GGA-PBEsol predicts that BaPbTiSnO6 (P4/nmm) has an energy relative to the ordered F-43m structure of 1.309 meV atom⁻¹.

LDA predicts that lithium zinc nitride (P42/mmc) (remark: doubtful: it includes the strain energy of another functional's geometry) has an energy relative to the ordered F-43m structure of 125.7 meV atom⁻¹.

TPSS gives ZrNF (P-43m) (remark: doubtful: it includes the strain energy of another functional's geometry) an energy relative to the ordered F-43m structure of -111.4 meV atom⁻¹.

r²SCAN gives LuPtBi (P4/nmm) (remark: doubtful: it includes the strain energy of another functional's geometry) an energy relative to the ordered F-43m structure of 266.9 meV atom⁻¹.

r²SCAN gives PtPdSi (P4/nmm) (remark: doubtful: it includes the strain energy of another functional's geometry) an energy relative to the ordered F-43m structure of 8.018 meV atom⁻¹.

GGA-PBE predicts that BaCaLuAsO6 (P42/mmc) has an energy relative to the ordered F-43m structure of -6.223 meV atom⁻¹.

MACE-MPA-0 (machine-learned potential) gives BaSrHfZrO6 (P42/mmc) an energy relative to the ordered F-43m structure of 0.743 meV atom⁻¹.

GGA-PBE gives LiCuS (P4/nmm) an energy relative to the ordered F-43m structure of 33.26 meV atom⁻¹.

r²SCAN predicts that CsRbMnHgF6 (P4/nmm) (remark: doubtful: it includes the strain energy of another functional's geometry) has an energy relative to the ordered F-43m structure of -6.970 meV atom⁻¹.